DFT results

Task: estimate the PBEsol0 result for orthorhombic RuSbP (Pmn2_1).
Answer: calculated band gap E_g 1.44 eV

Task: estimate the DFT-r2SCAN result for orthorhombic Cr2TaTiN4 (Pmm2) (under an applied pressure of 4.5 GPa) (remark: doubtful).
Answer: magnetization M 0.52 μ_B/atom

Q: What does SG4 give for Nb2Mo5 (I4/mmm) (+1.6% uniaxial strain along [110], other dimensions held)?
A: The density of states within about 0.2 eV of the Fermi energy is 0.542 states/eV per atom.

Q: What does HLE17 give for hexagonal InPt2 (P6_3/mmc)?
A: The density of states within about 0.2 eV of the Fermi energy is 0.278 states/eV per atom.

Q: What does DFT-HSE06 give for monoclinic Bi2PbTe2Se2 (P2/m)?
A: The calculated smallest valence-to-conduction band gap at the same k-point is 0.855 eV.

Q: What does PBEsol+D3 give for rhombohedral NaCl (sodium chloride) (R3m) ((11-20)-plane biaxial strain: -1.5%)?
A: The hole eff. mass (directional harmonic avg.) is 2.109 mₑ.

Task: estimate the DFT (LDA) result for Sc2OsAu (P4/mmm).
Answer: ΔH_f -0.72 eV per atom

Q: What does PBEsol+D3 give for La2Li3AlGe4 (P-4m2)?
A: The density of states within about 0.2 eV of the Fermi energy is 0.127 states/eV per atom.

Task: estimate the DFT-HSE06 result for hexagonal V4C2SnPb (P-6m2).
Answer: calculated band gap E_g 0.00 eV

Task: estimate the DFT-r2SCAN result for orthorhombic ordered CaCd0.5Zn0.5Se2 (Amm2).
Answer: median photon energy of the optical transitions 5.612 eV and ΔE relative to the I-42m configuration 10.34 meV atom⁻¹

Task: estimate the PET-OMat-S (machine-learned potential) result for rhombohedral Al2Au2C3 (R3m) (under an applied pressure of 4.5 GPa).
Answer: volume per atom 13.2 Å3/atom

Q: What does DFT-PBEsol give for orthorhombic Mo3W2Ta3 (Pmmm) ((001)-plane biaxial strain: +2%)?
A: The density of states within about 0.2 eV of the Fermi energy is 0.523 states/eV per atom, the energy difference ΔE with respect to the unstrained lattice is 18.82 meV atom⁻¹ and the average in-plane normal stress (+ tensile, − compressive) is 9.267 GPa.